First-principles data

ordered Sn0.25Si0.75 (space group Fmm2, no. 42) was studied in GGA-PBEsol, where its volume per atom equals 24.5 Å^3/atom.

CuBiO2 (space group P4mm) was studied in GGA-PBEsol, where its a equals 4.020 Å, its c equals 3.460 Å, its crystal density equals 9.045 g cm⁻³, its ⟨dNN⟩ equals 2.104 Å, its distance from oxygen to the closest atom in its first coordination shell equals 2.035 Å and its maximum first-shell O–neighbour separation r_max equals 2.035 Å.

Within rSCAN, VNbO4 (space group Cmmm, no. 65) (remark: not the ground state; doubtful) is found to have an electronic density of states near the Fermi level (within about 0.4 eV) of 0.595 states/eV per atom.

Within PET-OMat-S (machine-learned potential), Li2NbSbO6 (space group R-3) is found to have a volume per atom of 10.9 Å^3/atom.

GeTiO3 (space group Amm2, no. 38) was studied in GGA-PBEsol (remark: without LO-TO splitting), where its maximum zone-center phonon frequency (no LO-TO splitting) equals 674 cm-1.

ordered In0.2Al0.8P (space group R3m, no. 160) (uniaxial strain ε = -3% along [0001]) was studied in GGA-PBE, where its volume per atom equals 21.5 Å^3/atom.

CdV2P2 (space group P4mm, no. 99) (under 10 GPa) was studied in PET-OMat-S (machine-learned potential), where its volume per atom equals 16.7 Å^3/atom.

L10 PdNi (space group P4/mmm) was studied in r²SCAN, where its volume per atom equals 12.9 Å^3/atom.

GaInNi4Mn2 (space group R-3m, no. 166) (uniaxial strain ε = -3.6% along [1-100]) was studied in GGA-PBEsol, where its electronic density of states near the Fermi level (within about 0.2 eV) equals 0.642 states/eV per atom, its spin polarization near the Fermi level equals -28.11 %, its largest local magnetic moment (spin contribution) equals 3.338 μ_B, its strain-induced change in total energy equals 6.569 meV atom⁻¹ and its uniaxial normal stress (compression negative) equals -4.609 GPa.

Al2NiTa (space group I-4m2, no. 119) was studied in SCAN, where its electronic density of states near the Fermi level (within about 0.2 eV) equals 0.755 states/eV per atom and its average Fermi velocity equals 3.404 10⁵ m/s.

cubic aluminum antimonide ((001) in-plane biaxial strain of +1.6%) was studied in GGA-PBEsol, where its strain-induced change in total energy equals 3.635 meV atom⁻¹ and its average in-plane stress (σxx + σyy)/2 (tensile > 0) equals 1.226 GPa.

lead tetrafluoride (PbF4) (space group I4/mmm, no. 139) (under 4 GPa) was studied in HSEsol, where its theoretical minimum vertical band gap equals 3.884 eV.